Computed values

* NiAgIn (space group P3m1), on the lattice of NiCuIn: LAK average DOS within approximately ±0.2 eV of the Fermi level 0.382 states/eV per atom
* NaLaRu2O6 (space group P4/mmm, #123): r2SCAN meta-GGA average DOS within approximately ±0.2 eV of the Fermi level 0.274 states/eV per atom, DOS spin polarization near EF -48.44 %
* TaPtTe4 (space group P2/m, #10): PBE+D3(BJ) average DOS within approximately ±0.2 eV of the Fermi level 0.603 states/eV per atom
* ordered Sn0.25Ge0.75 (space group P-4m2, #115), -1% uniaxial strain along [110]: DFT (PBE) average DOS within approximately ±0.2 eV of the Fermi level 0.048 states/eV per atom
* TaW4N5 (space group P-6m2, #187): DFT (PBEsol) average DOS within approximately ±0.2 eV of the Fermi level 0.447 states/eV per atom
* WRe7 (space group Pmmm, #47), +3% uniaxial strain along [100]: DFT (PBE) average DOS within approximately ±0.2 eV of the Fermi level 0.812 states/eV per atom
* hcp Pt (space group P63/mmc): PBEsol+SOC average DOS within approximately ±0.2 eV of the Fermi level 1.569 states/eV per atom, average electron speed at the Fermi level 3.622 10⁵ m/s
* FeCo3 (space group P4/mmm), +2% biaxial strain in the (001) plane: DFT (PBEsol) average DOS within approximately ±0.2 eV of the Fermi level 1.096 states/eV per atom, average electron speed at the Fermi level 3.195 10⁵ m/s, DOS spin polarization near EF -61.11 %, maximum spin magnetic moment on a single atom 2.488 Bohr magnetons, strain energy 5.974 meV atom⁻¹, average in-plane stress (tensile positive) 4.144 GPa
* ordered Sn0.375Si0.625 (space group R3m, #160), +2% biaxial strain in the (0001) plane, other dimensions held: DFT-LDA (remark: doubtful) average DOS within approximately ±0.2 eV of the Fermi level 0.030 states/eV per atom
* Zr5TaC4 (space group P3m1, #156), at 3 GPa: r2SCAN meta-GGA average DOS within approximately ±0.2 eV of the Fermi level 0.492 states/eV per atom
* AuAlPCl (space group R3m, #160): DFT-LDA average DOS within approximately ±0.2 eV of the Fermi level 0.268 states/eV per atom, average electron speed at the Fermi level 4.726 10⁵ m/s
* Ba3Al2Sn2 (space group Immm), +2.4% biaxial strain in the (001) plane: DFT (PBEsol) average DOS within approximately ±0.2 eV of the Fermi level 0.378 states/eV per atom, strain energy 8.291 meV atom⁻¹, average in-plane stress (tensile positive) 1.593 GPa
* Ti3MoSi4 (space group Pmmm, #47), -1.5% biaxial strain in the (010) plane: vdW-DF-cx average DOS within approximately ±0.2 eV of the Fermi level 0.606 states/eV per atom
* NbWO4 (space group Cmmm, #65): DFT (PBE) average DOS within approximately ±0.2 eV of the Fermi level 0.500 states/eV per atom
* PdCoGeSi (space group Pm, #6): DFT (PBEsol) average DOS within approximately ±0.2 eV of the Fermi level 0.318 states/eV per atom
* Ti2PN (space group P4/mmm, #123): DFT (PBEsol) average DOS within approximately ±0.2 eV of the Fermi level 0.572 states/eV per atom, average electron speed at the Fermi level 5.221 10⁵ m/s